Computed values

a-HfO2 with a surface OH coverage of 6.7 per nm², reaction O-H* + Hf(NMe2)4 → O-Hf(NMe2)3* + HNMe2 (Hf(NMe2)4 = tetrakis(dimethylamido)hafnium) at a full inhibitor layer of phenylphosphonic acid (bound by PhPO3H2 + OH* → PC6H5O3* + H* + H2O; 3.3 per nm²), 1.19 nm² cell, gas at 10 Pa by transition-state theory on r2SCAN+rVV10 (remark: not checked against measurements; a lower path may exist; a surface atom is drawn up, over an unknown barrier; one patch of a glass that a learned potential made; with estimated vibrations) -> log10(r_net / s⁻¹) per site at 150 °C, competing reactions neglected -25.5, log10(r_net / s⁻¹) per site at 250 °C, competing reactions neglected -21.7, log10(r_net / s⁻¹) per site at 350 °C, competing reactions neglected -19.0
H-covered Ru(0001) (1 ML, fcc sites), reaction Hf(NMe2)4 → C8H23HfN4* + H* (by C-H scission; Hf(NMe2)4 = tetrakis(dimethylamido)hafnium), 1.01 nm² cell by rev-vdW-DF2//r2SCAN+rVV10 (remark: r2SCAN+rVV10 missed its lab check on barriers; from a constrained structure, not a true saddle) -> activation energy from the adsorbed state 1.10 eV, transition-state energy relative to the separated reactants 0.18 eV